Computed values

Sr₃Au₄P₂ [No. 12] by DFT-r2SCAN → plasma energy 3.72 eV, √⟨v_F²⟩ 8.73 ×10⁵ m/s, product of resistivity and mean free path 31.7 ×10⁻¹⁶ Ω m², min. plasma freq. 0.68 eV, max. plasma freq. 4.97 eV, ρ × λ (best axis) 18.4 ×10⁻¹⁶ Ω m²